Calculated properties

Ba6Mn2PdTe3O18 [P-3m1] / HSE06 hybrid DFT / magnetic moment 0.0 Bohr magnetons per atom
EuMoCN [R3m] / DFT (PBE) / magnetic moment 0.0 Bohr magnetons per atom
KLi2(OH)3 [P2_1/m] / r2SCAN+rVV10 / magnetic moment 0.0 Bohr magnetons per atom
ReZn [R-3m] / r2SCAN meta-GGA / magnetic moment 0.0 Bohr magnetons per atom
PdAlS2 [P2_1/m] / r2SCAN meta-GGA / magnetic moment 0.0 Bohr magnetons per atom
Ca2Co2Si [C2/c] / r2SCAN meta-GGA / magnetic moment 0.0 Bohr magnetons per atom
SrPd2Au3 [P6/mmm] / r2SCAN meta-GGA / magnetic moment 0.0 Bohr magnetons per atom
orthorhombic chromous iodide / r2SCAN+rVV10 / magnetic moment 0.0 Bohr magnetons per atom
CsAgCl2 [P2/m] / r2SCAN meta-GGA / magnetic moment 0.0 Bohr magnetons per atom
chalcopyrite copper aluminum selenide / HSEsol / magnetic moment 0.0 Bohr magnetons per atom
SiNH [Iba2] / r2SCAN meta-GGA / magnetic moment 0.0 Bohr magnetons per atom
RhAuCd2H2 [P4/mmm] / r2SCAN meta-GGA / magnetic moment 0.0 Bohr magnetons per atom
U4O11 [Cmmm] / r2SCAN+U / magnetic moment 0.0 Bohr magnetons per atom
Cu3Be2B2S7 [C2] / DFT (PBE) / magnetic moment 0.0 Bohr magnetons per atom
MnCrSe2 [Pmc2_1] / r2SCAN+rVV10 (remark: the magnetic order is undecided) / magnetic moment 0.2 Bohr magnetons per atom
AgPbF8 [P-1] / HSE06 hybrid DFT / magnetic moment 0.0 Bohr magnetons per atom